First-principles data

compound & symmetry & theory & lowest zone-center optical phonon frequency (negative if imaginary) [1/cm] \\
\hline
monoclinic CoTeBr & C2/m & rVV10 & 83.93 \\
CuZnBi & Cmcm & rVV10 & 35.62 \\
Sr3CaZn2 & P4/mmm & PET-OMat-S (machine-learned potential) & 44.16 \\
YFeCrSi2 & I-4m2 & PET-OMat-S (machine-learned potential) & 165.8 \\
monoclinic Ir8Ni3 & C2/m & MACE-MPA-0 (machine-learned potential) & 76.19 \\
tetragonal Co2AgAl3 & P4/mmm & SevenNet-l3i5 (machine-learned potential) & 44.94 \\
rhombohedral SrIrCuZn & R3m & PET-MAD-S 1.6 (machine-learned potential) & 64.65 \\
orthorhombic MgRhSi2 & Cmcm & PBEsol & 126.6 \\
PtV2Se6 & C2/m & rVV10 & 60.97 \\
orthorhombic Y3InS & Cmcm & PBEsol & 67.69 \\
hexagonal Ti4Al3 & P63/m & PBEsol & 151.2 \\
rhombohedral LaPdGaAl & R3m & PET-OMAD-S (machine-learned potential) & 80.97 \\
trigonal SrSn2Se3 & P-3m1 & PBEsol & 47.48 \\
rhombohedral Co2Ag2Cu & R3m & SevenNet-l3i5 (machine-learned potential) & 47.00 \\
tetragonal Ti5NbCo4 & P4/mmm & PET-OMat-S (machine-learned potential) & 61.80 \\
tetragonal Ti4Ru5Ga & P4/mmm & PBEsol & 68.42 \\
L10 TaIr & - & PBEsol & 126.0 \\
tetragonal GaAl2P2Sb & I-4m2 & PET-OMat-S (machine-learned potential) & 73.92 \\
Ti2WCu4Al & P21/m & PET-OMat-S (machine-learned potential) & 75.46 \\
tetragonal K2TlVSe4 & I-42m & PBEsol & 42.27 \\
hexagonal Nb2CSi & P63/mmc & PBEsol & 111.7 \\
CsScS2 & R3m & PET-OMat-S (machine-learned potential) & 66.30 \\
CsLiZrF6 & P312 & PET-MAD-S 1.6 (machine-learned potential) & 51.72 \\
InGa3AlP5 & Imm2 & PET-MAD-S 1.6 (machine-learned potential) & 64.40 \\